Relaxed structures from a DFT study of SiH2Cl adsorbed on Ni-terminated δ-Ni2Si(100) (axes b < a < c) precovered with 5.7 Cl per nm²

They can include metastable forms and reference structures, such as a clean host or a free molecule. Learned potentials proposed many of the starting structures, and made any amorphous part.

A slab (Cl7H2Ni48Si25), relaxed in rev-vdW-DF2 with the first 32 atoms held:
82
Lattice="10.2355 0 0 -0.551 10.2207 0 0 0 22.5" pbc="T T F"
Ni 0.311 1.679 6
Ni 7.85 4.234 6
Ni 5.154 6.789 6
Ni 2.457 9.344 6
Ni 4.737 0.949 6.646
Ni 2.041 3.504 6.646
Ni 9.58 6.059 6.646
Ni 6.883 8.614 6.646
Si 9.008 0.055 6.872
Si 6.311 2.61 6.872
Si 3.615 5.165 6.872
Si 0.918 7.72 6.872
Si 2.542 1.332 7.232
Si -0.155 3.887 7.232
Si 7.384 6.443 7.232
Si 4.687 8.998 7.232
Ni 8.507 2.226 7.459
Ni 5.81 4.782 7.459
Ni 3.114 7.337 7.459
Ni 0.417 9.892 7.459
Ni 6.777 0.401 8.104
Ni 4.081 2.956 8.104
Ni 1.384 5.511 8.104
Ni 8.923 8.067 8.104
Ni 0.762 2.154 8.508
Ni 8.3 4.709 8.508
Ni 5.604 7.264 8.508
Ni 2.907 9.819 8.508
Ni 9.268 0.329 9.154
Ni 6.571 2.884 9.154
Ni 3.874 5.439 9.154
Ni 1.178 7.994 9.154
Si 4.981 1.213 9.299
Si 2.292 3.764 9.303
Si 9.826 6.324 9.315
Si 7.133 8.872 9.311
Si 8.751 2.476 9.774
Si 6.057 5.04 9.768
Si 3.346 7.593 9.78
Si 0.669 10.158 9.751
Ni 2.783 1.587 9.935
Ni 0.09 4.146 9.906
Ni 4.928 9.253 9.903
Ni 7.623 6.693 9.957
Ni 4.506 3.404 10.538
Ni 9.354 8.507 10.529
Ni 7.195 0.858 10.561
Ni 1.814 5.96 10.567
Ni 7.921 4.264 11.015
Ni 5.182 6.853 11.016
Ni 0.32 1.723 11.082
Ni 2.482 9.351 11.095
Ni 4.72 0.9 11.536
Ni 1.997 3.488 11.541
Ni 9.58 6.029 11.57
Ni 6.84 8.609 11.563
Si 8.968 0.015 11.937
Si 6.251 2.565 11.933
Si 3.58 5.102 11.94
Si 0.873 7.686 12.015
Ni 5.794 4.754 12.222
Si 2.501 1.292 12.298
Si -0.203 3.862 12.274
Si 4.653 8.953 12.271
Ni 0.386 9.88 12.315
Ni 8.46 2.196 12.371
Si 7.433 6.492 12.353
Ni 3.087 7.289 12.363
Ni 4.079 2.95 12.885
Ni 8.956 8.121 12.923
Ni 6.799 0.416 13.023
Ni 1.381 5.539 13.023
Cl 6.6 5.599 14.207
Cl 0.16 4.255 14.449
Cl 3.015 6.349 14.434
Cl 5.018 9.345 14.442
Cl 3.031 1.86 14.487
Cl 7.698 1.951 14.494
H 8.844 8.176 14.518
Si -0.292 9.46 14.458
H 9.773 0.335 15.158
Cl 1.163 8.848 15.787

A slab (Cl7H2Ni48Si25), relaxed in rev-vdW-DF2 with the first 32 atoms held:
82
Lattice="10.2355 0 0 -0.551 10.2207 0 0 0 22.5" pbc="T T F"
Ni 0.311 1.679 6
Ni 7.85 4.234 6
Ni 5.154 6.789 6
Ni 2.457 9.344 6
Ni 4.737 0.949 6.646
Ni 2.041 3.504 6.646
Ni 9.58 6.059 6.646
Ni 6.883 8.614 6.646
Si 9.008 0.055 6.872
Si 6.311 2.61 6.872
Si 3.615 5.165 6.872
Si 0.918 7.72 6.872
Si 2.542 1.332 7.232
Si -0.155 3.887 7.232
Si 7.384 6.443 7.232
Si 4.687 8.998 7.232
Ni 8.507 2.226 7.459
Ni 5.81 4.782 7.459
Ni 3.114 7.337 7.459
Ni 0.417 9.892 7.459
Ni 6.777 0.401 8.104
Ni 4.081 2.956 8.104
Ni 1.384 5.511 8.104
Ni 8.923 8.067 8.104
Ni 0.762 2.154 8.508
Ni 8.3 4.709 8.508
Ni 5.604 7.264 8.508
Ni 2.907 9.819 8.508
Ni 9.268 0.329 9.154
Ni 6.571 2.884 9.154
Ni 3.874 5.439 9.154
Ni 1.178 7.994 9.154
Si 4.984 1.211 9.29
Si 2.289 3.764 9.29
Si 9.834 6.32 9.293
Si 7.13 8.883 9.293
Si 8.757 2.48 9.775
Si 6.06 5.045 9.765
Si 3.354 7.6 9.775
Si 0.664 10.153 9.751
Ni 2.785 1.589 9.922
Ni 0.094 4.141 9.908
Ni 7.63 6.702 9.882
Ni 4.927 9.259 9.908
Ni 9.333 8.498 10.541
Ni 7.212 0.852 10.561
Ni 4.518 3.418 10.559
Ni 1.811 5.97 10.561
Ni 7.869 4.254 11.05
Ni 5.172 6.808 11.05
Ni 0.336 1.713 11.084
Ni 2.49 9.371 11.085
Ni 4.714 0.949 11.537
Ni 2.041 3.481 11.536
Ni 9.584 6.008 11.534
Ni 6.831 8.616 11.534
Si 6.276 2.595 11.9
Si 3.601 5.129 11.9
Si 0.862 7.672 11.975
Si 8.411 10.217 11.976
Si 7.394 6.453 12.183
Si 2.507 1.296 12.294
Si -0.177 3.841 12.263
Si 4.641 8.974 12.263
Ni 0.374 9.847 12.293
Ni 8.468 2.192 12.373
Ni 5.825 4.797 12.441
Ni 3.081 7.296 12.374
Ni 8.921 8.066 12.947
Ni 6.782 0.437 13.011
Ni 4.136 3.016 13.015
Ni 1.419 5.518 13.011
Cl 0.186 4.24 14.433
Cl 5.018 9.361 14.433
Cl 2.933 1.754 14.467
Cl 7.889 1.769 14.516
Cl 5.334 4.282 14.542
Cl 2.686 6.697 14.517
Si 0.038 9.492 14.516
H 0.038 0.482 15.18
Cl 8.827 7.971 15.193
H 1.272 8.999 15.184

A slab (Cl7H2Ni48Si25), relaxed in rev-vdW-DF2 with the first 32 atoms held:
82
Lattice="10.2355 0 0 -0.551 10.2207 0 0 0 22.5" pbc="T T F"
Ni 0.311 1.679 6
Ni 7.85 4.234 6
Ni 5.154 6.789 6
Ni 2.457 9.344 6
Ni 4.737 0.949 6.646
Ni 2.041 3.504 6.646
Ni 9.58 6.059 6.646
Ni 6.883 8.614 6.646
Si 9.008 0.055 6.872
Si 6.311 2.61 6.872
Si 3.615 5.165 6.872
Si 0.918 7.72 6.872
Si 2.542 1.332 7.232
Si -0.155 3.887 7.232
Si 7.384 6.443 7.232
Si 4.687 8.998 7.232
Ni 8.507 2.226 7.459
Ni 5.81 4.782 7.459
Ni 3.114 7.337 7.459
Ni 0.417 9.892 7.459
Ni 6.777 0.401 8.104
Ni 4.081 2.956 8.104
Ni 1.384 5.511 8.104
Ni 8.923 8.067 8.104
Ni 0.762 2.154 8.508
Ni 8.3 4.709 8.508
Ni 5.604 7.264 8.508
Ni 2.907 9.819 8.508
Ni 9.268 0.329 9.154
Ni 6.571 2.884 9.154
Ni 3.874 5.439 9.154
Ni 1.178 7.994 9.154
Si 4.984 1.214 9.303
Si 2.292 3.765 9.303
Si 9.827 6.323 9.31
Si 7.133 8.875 9.31
Si 8.747 2.477 9.779
Si 6.054 5.039 9.771
Si 3.35 7.59 9.779
Si 0.668 10.157 9.75
Ni 2.786 1.59 9.93
Ni 0.088 4.144 9.902
Ni 7.622 6.694 9.937
Ni 4.931 9.254 9.902
Ni 4.506 3.405 10.543
Ni 9.343 8.51 10.543
Ni 7.201 0.855 10.566
Ni 1.814 5.959 10.566
Ni 7.915 4.269 11.02
Ni 5.186 6.856 11.02
Ni 0.318 1.717 11.073
Ni 2.494 9.354 11.073
Ni 4.724 0.893 11.541
Ni 1.986 3.488 11.54
Ni 9.58 6.027 11.564
Ni 6.851 8.614 11.564
Si 6.247 2.564 11.949
Si 3.572 5.098 11.949
Si 8.974 0.014 11.973
Si 0.879 7.684 11.973
Ni 5.785 4.755 12.232
Si 2.503 1.291 12.286
Si -0.204 3.863 12.275
Si 7.435 6.497 12.32
Si 4.666 8.947 12.275
Ni 0.396 9.87 12.29
Ni 8.459 2.203 12.37
Ni 3.093 7.287 12.37
Ni 4.067 2.942 12.885
Ni 6.803 0.427 13.03
Ni 1.409 5.538 13.03
Ni 8.977 8.123 12.955
Cl 6.605 5.62 14.196
Cl 0.173 4.259 14.446
Cl 5.042 9.345 14.446
Cl 7.839 1.845 14.52
Cl 3.047 1.865 14.51
Cl 2.768 6.65 14.52
Si 0.117 9.576 14.516
H 0.113 0.569 15.176
Cl 8.916 8.058 15.208
H 1.358 9.09 15.177

A slab (Cl7H2Ni48Si25), relaxed in rev-vdW-DF2 with the first 32 atoms held:
82
Lattice="10.2355 0 0 -0.551 10.2207 0 0 0 22.5" pbc="T T F"
Ni 0.311 1.679 6
Ni 7.85 4.234 6
Ni 5.154 6.789 6
Ni 2.457 9.344 6
Ni 4.737 0.949 6.646
Ni 2.041 3.504 6.646
Ni 9.58 6.059 6.646
Ni 6.883 8.614 6.646
Si 9.008 0.055 6.872
Si 6.311 2.61 6.872
Si 3.615 5.165 6.872
Si 0.918 7.72 6.872
Si 2.542 1.332 7.232
Si -0.155 3.887 7.232
Si 7.384 6.443 7.232
Si 4.687 8.998 7.232
Ni 8.507 2.226 7.459
Ni 5.81 4.782 7.459
Ni 3.114 7.337 7.459
Ni 0.417 9.892 7.459
Ni 6.777 0.401 8.104
Ni 4.081 2.956 8.104
Ni 1.384 5.511 8.104
Ni 8.923 8.067 8.104
Ni 0.762 2.154 8.508
Ni 8.3 4.709 8.508
Ni 5.604 7.264 8.508
Ni 2.907 9.819 8.508
Ni 9.268 0.329 9.154
Ni 6.571 2.884 9.154
Ni 3.874 5.439 9.154
Ni 1.178 7.994 9.154
Si 4.991 1.215 9.314
Si 2.293 3.766 9.305
Si 7.136 8.873 9.335
Si 9.827 6.335 9.43
Si 8.748 2.483 9.761
Si 6.054 5.037 9.764
Si 3.347 7.582 9.764
Si 0.654 10.143 9.761
Ni 2.789 1.589 9.903
Ni 0.092 4.154 9.926
Ni 4.929 9.254 9.902
Ni 7.635 6.7 9.968
Ni 7.189 0.84 10.571
Ni 4.538 3.385 10.579
Ni 1.793 5.948 10.603
Ni 9.322 8.545 10.613
Ni 0.402 1.726 11.023
Ni 7.921 4.327 11.001
Ni 5.219 6.884 10.985
Ni 2.535 9.426 10.995
Ni 4.748 0.942 11.579
Ni 2.085 3.464 11.553
Ni 6.856 8.638 11.605
Ni 9.544 6.05 11.828
Si 0.917 7.734 11.798
Si 3.618 5.141 11.888
Si 8.984 0.077 11.98
Si 6.312 2.591 11.979
Ni 8.519 2.252 12.17
Si -0.12 3.841 12.222
Ni 5.787 4.762 12.221
Si 2.571 1.297 12.254
Si 7.33 6.494 12.334
Ni 3.066 7.291 12.264
Si 4.675 9.012 12.254
Ni 0.383 9.844 12.288
Ni 6.784 0.442 13.046
Ni 4.091 2.918 13.046
Ni 1.48 5.34 13.102
Ni 8.82 8.147 13.145
Si -0.298 6.362 14.102
Cl 1.806 0.549 14.212
Cl 6.356 5.702 14.207
Cl 3.909 8.243 14.19
H 1.302 6.439 14.312
H -0.376 7.939 14.416
Cl 5.474 1.716 14.498
Cl 2.724 4.008 14.528
Cl 7.408 9.353 14.545
Cl 9.272 5.408 15.802

A slab (Cl7H2Ni48Si25), relaxed in rev-vdW-DF2 with the first 32 atoms held:
82
Lattice="10.2355 0 0 -0.551 10.2207 0 0 0 22.5" pbc="T T F"
Ni 0.311 1.679 6
Ni 7.85 4.234 6
Ni 5.154 6.789 6
Ni 2.457 9.344 6
Ni 4.737 0.949 6.646
Ni 2.041 3.504 6.646
Ni 9.58 6.059 6.646
Ni 6.883 8.614 6.646
Si 9.008 0.055 6.872
Si 6.311 2.61 6.872
Si 3.615 5.165 6.872
Si 0.918 7.72 6.872
Si 2.542 1.332 7.232
Si -0.155 3.887 7.232
Si 7.384 6.443 7.232
Si 4.687 8.998 7.232
Ni 8.507 2.226 7.459
Ni 5.81 4.782 7.459
Ni 3.114 7.337 7.459
Ni 0.417 9.892 7.459
Ni 6.777 0.401 8.104
Ni 4.081 2.956 8.104
Ni 1.384 5.511 8.104
Ni 8.923 8.067 8.104
Ni 0.762 2.154 8.508
Ni 8.3 4.709 8.508
Ni 5.604 7.264 8.508
Ni 2.907 9.819 8.508
Ni 9.268 0.329 9.154
Ni 6.571 2.884 9.154
Ni 3.874 5.439 9.154
Ni 1.178 7.994 9.154
Si 4.982 1.21 9.284
Si 2.288 3.763 9.285
Si 9.833 6.321 9.296
Si 7.13 8.88 9.296
Si 8.759 2.48 9.773
Si 6.063 5.047 9.764
Si 3.351 7.602 9.779
Si 0.665 10.153 9.75
Ni 2.783 1.587 9.924
Ni 0.094 4.142 9.911
Ni 7.632 6.703 9.903
Ni 4.926 9.259 9.91
Ni 4.515 3.413 10.549
Ni 9.345 8.5 10.531
Ni 7.208 0.852 10.554
Ni 1.807 5.973 10.558
Ni 7.872 4.253 11.044
Ni 5.177 6.809 11.043
Ni 0.337 1.713 11.092
Ni 2.478 9.371 11.1
Ni 4.712 0.951 11.53
Ni 2.044 3.48 11.53
Ni 9.584 6.009 11.539
Ni 6.827 8.613 11.537
Si 6.277 2.595 11.877
Si 3.602 5.13 11.878
Si 8.411 10.216 11.944
Si 0.858 7.672 12.01
Si 7.394 6.449 12.221
Si 2.506 1.297 12.3
Si -0.178 3.838 12.263
Si 4.634 8.976 12.261
Ni 0.37 9.854 12.325
Ni 8.468 2.187 12.371
Ni 5.822 4.792 12.425
Ni 3.08 7.296 12.362
Ni 8.915 8.057 12.926
Ni 6.779 0.433 13.004
Ni 4.137 3.02 13.004
Ni 1.408 5.514 13.004
Cl 0.187 4.226 14.434
Cl 4.998 9.37 14.428
Cl 2.932 1.766 14.453
Cl 7.77 1.871 14.491
Cl 5.358 4.27 14.522
Cl 2.832 6.536 14.463
H 8.809 8.124 14.521
Si -0.355 9.429 14.464
H 9.677 0.314 15.105
Cl 1.053 8.911 15.877
